Simulation summary

Ni2FeTe3 (P2_1/m, No. 11) by r2SCAN+rVV10 => Drude plasma energy ħΩ_p 2.61 eV, r.m.s. Fermi speed 3.19 ×10⁵ m/s, ρ·λ 24.8 ×10⁻¹⁶ Ω m², lowest plasma frequency ωp 1.74 eV, maximum plasma frequency 3.48 eV, ρλ product along the best axis 14.9 ×10⁻¹⁶ Ω m²
orthorhombic BiVO4 by r2SCAN shifted to the HSE06 gap => index of refraction along a at a wavelength of 589 nm 2.47, index of refraction along b at a wavelength of 589 nm 2.43, refractive index nc at 589 nm 2.50; vs measured: refractive index = 2.51 (pucherite, orthorhombic, at 671 nm, greatest principal value, lithium line), refractive index = 2.41 (pucherite, orthorhombic, at 671 nm, least principal value, lithium line)